Computed values

| formula | symmetry | case | method | remark | result |
|---|---|---|---|---|---|
| alpha-Al2O3 | R-3c | Hf on Al's site next to Si on Al's site, charge -1, spin 1/2, about C3 symmetry, nucleus: O with 3 Al at 1.85 to 1.95 Å and 1 Si at 1.87 Å, 1.87 Å from the atom with the most spin, mean of 3 alike | r2SCAN on HSE06 geometries | this charge is never the stable one | electric quadrupole interaction constant eQV_zz/h of O-17 1.98 MHz; spin-up minus spin-down electron count in the atom's Voronoi cell 0.087 electrons |
| MgO | - | defect pair of a Mg monovacancy and Li substituting for Mg (VMg–LiMg), charge 0, spin 1/2, about C2v symmetry, nucleus: O with 1 O at 1.33 Å, 1 Li at 2.07 Å and 2 Mg at 2.32 Å, with the most spin, mean of 2 alike | HSE06 | the sign means little, as η is near 1 | electric quadrupole interaction constant eQV_zz/h of O-17 15.3 MHz; ηQ 0.95 |
| ferroelectric orthorhombic HfO2 | - | defect pair of the H interstitial and N substituting for O (H_i–N_O), charge -1, spin 1/2, on the O site with 3 Hf at a mean 2.10 Å, about C1 symmetry, nucleus: O with 3 Hf at 2.02 to 2.18 Å, 3.59 Å from the atom with the most spin | r2SCAN on HSE06 geometries | this charge is never the stable one; the electron may be partly the host's own | electric quadrupole interaction constant eQV_zz/h of O-17 1.67 MHz; spin-up minus spin-down electron count in the atom's Voronoi cell 0.068 electrons |
| monoclinic ZrO2 | P21/c | F on O's site next to Ti on Zr's site, charge -1, spin 1, on the O site with 3 Zr at a mean 2.09 Å, about C1 symmetry, nucleus: O with 3 Zr at 2.12 to 2.18 Å and 1 Ti at 2.27 Å, 2.27 Å from the atom with the most spin | HSE06 | the sign means little, as η is near 1 | electric quadrupole interaction constant eQV_zz/h of O-17 0.69 MHz; ηQ 0.95 |